{"formula": "Cu2ZrTe3", "sg": "C2/m", "xc": "r2SCAN+rVV10", "net magnetic moment μ [μB/atom]": 0.00}
{"formula": "Ca2SnO4", "sg": "Pbam", "case": "Bi on Sn's site", "xc": "r2SCAN, against HSE06's band edges", "donor depth below E_c [eV]": 1.83, "acceptor ionization energy ΔE_A from the valence band edge [eV]": 2.85, "ionization energy of the deepest defect level, measured from the nearer band edge [eV]": 1.83}
{"formula": "ZnZr8N4", "sg": "I4/m", "case": "oxygen interstitial", "xc": "r2SCAN", "binding energy (BE) of one additional O atom [eV]": 4.85, "relaxation volume of one O interstitial [Å^3]": 0.8, "net cell magnetic moment change ΔM for one added O atom [Bohr magnetons]": 0.00}
{"formula": "Sc2RuAl3", "sg": "P63/mmc", "case": "(10-10) surface plane", "xc": "r2SCAN", "remark": "on (10−10), next to Sc", "E_a(CH4* dissociation, r2SCAN) [eV]": 0.91, "r2SCAN CH4(g) dissociative chemisorption barrier [eV]": 0.707, "r2SCAN TS energy for CH4 dissociation relative to the gas-phase molecule and clean surface [eV]": 0.71}